First-principles data

DFT (PBEsol) gives a freestanding sheet of Mo$_{3}$WS$_{8}$ an electron affinity of 4.14 eV.
DFT (PBEsol) predicts that a (110) slab of HfTiO$_{4}$ (Pmc2$_{1}$) (7.1 Å thick film) has an electron affinity of 4.08 eV.